Calculated properties

1. bare bixbyite Y2O3(111), surface Y atom (bonded to 5 O, and to O of the adsorbate; 1.0 Å below the adsorbate-free surface's top heavy atom) beside intact adsorbed MoO2Cl2, coverage 0.52 per nm²: r2SCAN ΔSCF on r2SCAN+rVV10 geometries (remark: its lab check passed, but had no case like this; partly dissociated, with a bond stretched by over 18%; at best metastable, as a reacted form is lower; less sure for a transition metal in a compound) Y 3d5/2 binding energy shift relative to the substrate peak 0.49 eV, initial-state contribution to the substrate-referenced yttrium 3d5/2 binding-energy shift 0.43 eV, final-state contribution to the Y 3d5/2 core-level shift relative to the substrate peak 0.06 eV